Simulation summary

## Sc3Cu2In (space group P4/mmm)
GGA-PBEsol results
calculated energy gap: 0.00 eV

## TaCo4Al3 (space group I4/mmm), (100) surface, 10.2 Å film
r2SCAN+rVV10 results
remark: doubtful: it includes the strain energy of another functional's geometry
γ_surf: 2.67 J/m^2

## triclinic La6PtSe3S2 (space group P-1, no. 2), neutral lanthanum vacancy (next to 2 Pt, 1 S and 3 Se), 36-atom simulation cell, with respect to the elemental phases
BEEF-vdW results
remark: doubtful: it includes the strain energy of another functional's geometry
energy of formation: 2.61 eV

## (001) orthorhombic Bi2O2S surface (space group Pnnm, no. 58), 5.7 Å thick
HSE results
calculated energy gap: 0.98 eV

## ScPtNiSn (space group F-43m), (110) surface, 6.8 Å film
r2SCAN+rVV10 results
γ_surf: 1.42 J/m^2

## trigonal ZrNb2CN2 (space group P-3m1, no. 164)
GGA-PBEsol results
calculated energy gap: 0.00 eV

## monoclinic ordered Cs0.5K0.5O (space group C2/c, no. 15), neutral cesium vacancy, 32-atom simulation cell
DSH results
cell spin magnetic moment: 1 μ_B

## tetragonal NdNi2P2 (space group I4/mmm, no. 139)
HSEsol results
density of states N(E) averaged over approximately EF ± 0.2 eV: 0.226 states/eV per atom
DOS spin polarization near EF: -3.79 %
largest local magnetic moment (spin contribution): 3.005 μ_B

## trigonal Ca3Cu2Mn2As4 (space group P-3m1, no. 164), neutral arsenic vacancy (4-fold site), 33-atom simulation cell
GGA-PBEsol results
density of states N(E) averaged over approximately EF ± 0.4 eV: 0.404 states/eV per atom
cell spin magnetic moment: 0.069 μ_B
largest local magnetic moment (spin contribution): 3.664 μ_B

## (110) tetragonal YSc8 surface (space group I4/mmm, no. 139), 20.7 Å thick
GGA-PBEsol results
work function Φ: 2.89 eV

## trigonal BaCa2RuFe2O9 (space group P3m1, no. 156)
SevenNet-0 (machine-learned potential) results
atomic volume: 12.5 A^3/atom

## (100) tetragonal Zr4PtGa surface (space group I422, no. 97), 10.0 Å thick
GGA-PBEsol results
density of states N(E) averaged over approximately EF ± 0.2 eV: 1.235 states/eV per atom

## tetragonal Na2PdH4 (space group I4/mmm, no. 139)
LAK results
calculated Eg (direct): 2.700 eV

## Al5PSb4 (space group I-4), neutral P vacancy, 40-atom cell
TASK results
cell spin magnetic moment: 0.986 μ_B
largest local magnetic moment (spin contribution): 0.059 μ_B

## ZnSbI (space group Cmcm), neutral I-on-Zn antisite, 30-atom cell
DD-RSH-CAM results
remark: doubtful: the k-mesh, or the interpolation on it, may be too coarse
cell spin magnetic moment: 1 μ_B
largest local magnetic moment (spin contribution): 0.072 μ_B

## monoclinic Hf4Nb2C3N3 (space group P2/m, no. 10), neutral carbon interstitial, 24-atom simulation cell, with respect to the elemental phases
MACE-MPA-0 (machine-learned potential) results
energy of formation: 5.00 eV

## (100) tetragonal ScZrS surface (space group P4/nmm, no. 129), 3.6 Å thick
r²SCAN results
work function Φ: 3.22 eV

## MgSc2O (space group R3m), (11-20) surface, 4.8 Å film
HSE results
work function Φ: 3.22 eV

## Ti4MoC4 (space group I4/m), (001) surface, 6.5 Å film
HSE results
calculated energy gap: 0.00 eV

## monoclinic Cd7ZnS2Se6 (space group Pm, no. 6)
HSEsol results
calculated width of the largest electronic gap close to EF: 1.495 eV
calculated ε(lowest unoccupied) − ε(highest occupied): 1.495 eV

## tetragonal CrPO5 (space group P4/n, no. 85), 2D form, number of layers: 2
DFT-LDA results
electron affinity (EA): 6.08 eV

## Ti2Rh (space group I4/mmm), (001) surface, 4.8 Å film
vdW-DF-C09 results
density of states N(E) averaged over approximately EF ± 0.2 eV: 1.582 states/eV per atom

## (001) tetragonal Pt4Cu5 surface (space group I4/mmm, no. 139), 5.7 Å thick
r²SCAN results
density of states N(E) averaged over approximately EF ± 0.2 eV: 0.870 states/eV per atom

## (110) monoclinic W5Ag2 surface (space group C2/m, no. 12), 13.1 Å thick
r²SCAN results
γ_surf: 2.81 J/m^2

## trigonal TiVN (space group P3m1, no. 156)
HSE results
density of states N(E) averaged over approximately EF ± 0.4 eV: 0.286 states/eV per atom

## (010) monoclinic La2C2O surface (space group C2/c, no. 15), 8.6 Å thick
TM results
density of states N(E) averaged over approximately EF ± 0.2 eV: 0.268 states/eV per atom

## KTaO3 (space group C2/c), (010) surface, 10.6 Å film
r²SCAN results
ionization energy: 6.31 eV

## (101) tetragonal ScTi2Ru3 surface (space group P4/mmm, no. 123), 11.7 Å thick
mBEEF results
remark: doubtful: it includes the strain energy of another functional's geometry
γ_surf: 2.64 J/m^2

## orthorhombic Ba2Ag3In4Ga (space group C222, no. 21), lead-on-indium substitution (site 3 of 3), site fraction 1/12
HSE results
density of states N(E) averaged over approximately EF ± 0.4 eV: 0.466 states/eV per atom

## tetragonal Sc2AgGa (space group P4/mmm, no. 123), neutral antisite silver on the gallium sublattice, 32-atom simulation cell, with respect to the elemental phases
HSE results
remark: doubtful: it includes the strain energy of another functional's geometry
energy of formation: 0.79 eV

## (10-10) rhombohedral ScRh4Ga3 surface (space group R-3m, no. 166), 5.0 Å thick
HSE results
density of states N(E) averaged over approximately EF ± 0.2 eV: 0.387 states/eV per atom

## trigonal HfZrTaS6 (space group P312, no. 149), neutral zirconium interstitial, 27-atom simulation cell, with respect to the elemental phases
DFT-LDA results
remark: doubtful: it includes the strain energy of another functional's geometry
energy of formation: -2.66 eV